Calculated properties

With B3PW91, we obtain for BiSb3P4Se4 [P1] a calculated band-gap energy of 1.57 eV.
With DFT-r2SCAN, we obtain for hexagonal Mo2AlN (molybdenum aluminum nitride) [#194] (+1% biaxial strain in the (11-20) plane) an a of 2.847 angstrom, a lattice parameter c of 14.81 angstrom, a crystal density of 7.516 g/cm^3, a mean NN distance of 2.316 angstrom, a shortest N nearest-neighbour distance of 2.156 angstrom and a d_max from N to its first coordination shell of 2.175 angstrom.
Calculations on Ni2B [P63/mmc] with r²SCAN-L yield a DOS within ~0.2 eV of EF of 0.671 states/eV per atom.
With DFT-PBEsol, we obtain for Ti4Se3S [C2] (on the lattice of Zr4Se3S) a VRH shear modulus G of 54.92 GPa, a polycrystalline Young's modulus (Hill) of 124.7 GPa, a ν (Hill average) of 0.135, a longitudinal wave speed cL in a polycrystal of 5.076 km/s, a S-wave velocity of the polycrystalline material of 3.297 km/s and an elastic-constant Debye temperature TD of 404.0 K.
With WC, we obtain for tetragonal Br4Cl2K2Se [#87] a CBM effective mass of 0.55 m_0.
With mBJ, we obtain for tetragonal RbCuMnTe2 (rubidium copper manganese telluride) [#119] (-1.2% uniaxial strain along [001]) a largest on-site spin moment of 4.155 Bohr magnetons.
Calculations on rhombohedral Ta2W3Al2 intermetallic [#166] with DFT-r2SCAN yield a second-order elastic constant C33 of 461.8 GPa, a second-order elastic constant C44 of 24.45 GPa, a ν (Hill average) of 0.403, a longitudinal wave speed cL in a polycrystal of 4.404 km/s, a S-wave velocity of the polycrystalline material of 1.777 km/s and an elastic-constant Debye temperature TD of 236.7 K.
With BEEF-vdW, we obtain for hexagonal FeGeMn (+2% uniaxial strain along [1-100]) a DOS within ~0.2 eV of EF of 0.738 states/eV per atom, a spin polarization P close to the Fermi level of -14.41 % and a largest on-site spin moment of 2.840 Bohr magnetons.
Calculations on orthorhombic ZrTi2MoZn2 intermetallic [#65] (-3% uniaxial strain along [001]) with HSE12s yield a DOS within ~0.2 eV of EF of 0.678 states/eV per atom, a strain energy per atom of 5.977 meV atom⁻¹ and an applied uniaxial stress (σ > 0 for tension) of -4.075 GPa.
With DFT (LDA), we obtain for tetragonal NbRu2Al intermetallic [#123] a DOS within ~0.2 eV of EF of 0.320 states/eV per atom and a ⟨vF⟩ of 4.450 10⁵ m/s.
With DFT-r2SCAN, we obtain for orthorhombic BaCu2GeS4 [#23] a compression modulus of 37 GPa.
With DFT-HSE06, we obtain for SrPdSb3 [I4mm] (remark: without LO-TO splitting) a highest-frequency Γ mode without LO–TO splitting of 154 1/cm.